## YCo2SiSb (I4mm)
rev-vdW-DF2 results
formation energy: -0.62 eV/atom

## monoclinic CaTaVO6 (Cm, #8)
MVS results
hole mass (harmonic mean over directions): 5.562 m_e

## SrLu2Se4 (Fd-3m)
WC results
computed band gap: 2.26 eV

## tetragonal BaTiN2 (P4/nmm, #129)
HISS results
lowest optical phonon at the zone centre (negative if imaginary): 84.38 cm⁻¹

## orthorhombic ZrTa3Al2 (Fmm2, #42)
DFT-r2SCAN results
density: 10.65 g/cm³
mean distance to the nearest neighbour: 2.698 Å
lattice constant a: 5.179 Å
lattice constant b: 9.181 Å
lattice constant c: 9.027 Å
mean distance from the Al site to its 10 nearest neighbours: 2.725 Å

## monoclinic NiPtPd8Bi2 (C2/m, #12)
BEEF-vdW results
volume: 17.0 Å³/atom

## wolframite-type GaTaO4 (P2/c), -0.5% uniaxial strain along [100]
DFT-r2SCAN results
longest distance from Ga to its first shell of neighbours: 2.040 Å
mean transverse strain: 0.180 %

## orthorhombic YAgNi (Imma, #74)
DFT (LDA) results
density of states within about 0.2 eV of the Fermi level: 0.688 states/eV per atom

## stannite-type Cu2HgSnTe4
BEEF-vdW results
volume: 32.2 Å³/atom

## tetragonal LaRh2Zn4 (I4/mmm, #139), same cell size and shape as LaRh2Cu4
DFT-HSE06 results
density of states within about 0.2 eV of the Fermi level: 0.324 states/eV per atom

## trigonal SrCoO6Br (P312, #149), ε_[0001] = +1%, uniaxial
DFT-r2SCAN results
static dielectric constant: 10.2

## rhombohedral AuGeAs (R3m, #160)
DFT-PBEsol results
remark: doubtful
mean electronic relative permittivity: 14.09
long-wavelength refractive index (mean over directions): 3.753